Simulation summary

| formula | symmetry | case | theory | remark | result |
|---|---|---|---|---|---|
| W | Im-3m | Li migration by the vacancy mechanism, on W's site, paired with a vacancy of W | r2SCAN | this method missed its lab check on differences between solutes | activation energy of diffusion with equilibrium vacancies 5.45 eV; activation energy of diffusion at a fixed vacancy concentration 1.84 eV |
| WSi2 | I4/mmm | Ni diffusing by the vacancy mechanism, W-site species + V_W pair, chemical-potential range cut off by elemental precipitation or spontaneous vacancies, stability against other compounds not imposed | PBEsol on r2SCAN geometries | the same calculation in r2SCAN missed its lab check; may not be converged with the cell's size; an upper bound; diffusion in real samples may be far faster | activation energy of diffusion with equilibrium vacancies (W-rich) 9.54 eV; activation energy of diffusion with equilibrium vacancies (Si-rich) 8.20 eV |
| NiAl | Pm-3m | Pt migration by the vacancy mechanism, on Al's site, paired with a vacancy of Al, rich limits set by the pure elements or spontaneous vacancies, ignoring other compounds | RPBE on r2SCAN geometries | the same calculation in r2SCAN missed its lab check; an upper bound; diffusion in real samples may be far faster | activation energy of diffusion with equilibrium vacancies (Ni-rich) 2.49 eV; activation energy of diffusion with equilibrium vacancies (Al-rich) 3.53 eV |
| ScAl3 | Pm-3m | Ge diffusing by the vacancy mechanism, Al-site species + V_Al pair, chemical-potential range cut off by elemental precipitation or spontaneous vacancies, stability against other compounds not imposed | optB86b-vdW on r2SCAN geometries | the same calculation in r2SCAN missed its lab check; diffusion in real samples may be far faster | activation energy of diffusion with equilibrium vacancies (Al-rich) 2.29 eV; activation energy of diffusion with equilibrium vacancies (Sc-rich) 1.65 eV |
| TaSi2 | P6_222 | Au diffusing by the vacancy mechanism, Si-site species + V_Si pair, chemical-potential range cut off by elemental precipitation or spontaneous vacancies, stability against other compounds not imposed | RPBE on r2SCAN geometries | the same calculation in r2SCAN missed its lab check; diffusion in real samples may be far faster | activation energy of diffusion with equilibrium vacancies (Ta-rich) 1.92 eV; activation energy of diffusion with equilibrium vacancies (Si-rich) 2.58 eV |
| TiSi2 | Fddd | Hf diffusing by the vacancy mechanism, at a Ti lattice site with a paired Ti vacancy, cell axes ordered a < b < c, rich limits bounded by the pure elements or by spontaneously forming vacancies, no competing compounds included | PBEsol on r2SCAN geometries | the same calculation in r2SCAN missed its lab check; an upper bound; diffusion in real samples may be far faster | activation energy of diffusion with equilibrium vacancies (Ti-rich) 8.08 eV; activation energy of diffusion with equilibrium vacancies (Si-rich) 6.08 eV |
| Os | P63/mmc | Ru migration by the vacancy mechanism, on Os's site, paired with a vacancy of Os | RPBE on r2SCAN geometries | the same calculation in r2SCAN missed its lab check on differences between solutes | activation energy of diffusion with equilibrium vacancies 6.04 eV; activation energy of diffusion at a fixed vacancy concentration 2.96 eV |
| Cu | Fm-3m | Hf diffusing by the vacancy mechanism, replacing copper, with a copper-site vacancy as its partner | RPBE on r2SCAN geometries | the same calculation in r2SCAN missed its lab check on differences between solutes | activation energy of diffusion with equilibrium vacancies 1.39 eV; activation energy of diffusion at a fixed vacancy concentration 0.42 eV |